Calculations on Ca2TaN3 (Cmc21) (at 300 K) with r2SCAN yield a median free path (heat carriers) of 92 nm, a median speed (heat carriers) of 3.3 km/s and a median lifetime (heat carriers) of 26 ps.
With r2SCAN, we obtain for CaAgP (P-62m, #189) a rms displacement along one axis at 0 K (Ca) of 0.050 Å, a rms displacement along one axis at 0 K (Ag) of 0.045 Å and a rms displacement along one axis at 0 K (P) of 0.051 Å.
Calculations on CeSi3N5 (P212121, #19) (at 300 K) with r2SCAN yield a frequency below which heat is carried (50%) of 59 cm-1 and a frequency below which heat is carried (90%) of 325 cm-1.
Calculations on KAgCO3 (Ibca, #73) with r2SCAN yield a rms displacement along one axis at 298 K (K) of 0.126 Å, a rms displacement along one axis at 298 K (Ag) of 0.127 Å, a rms displacement along one axis at 298 K (C) of 0.109 Å and a rms displacement along one axis at 298 K (O) of 0.129 Å.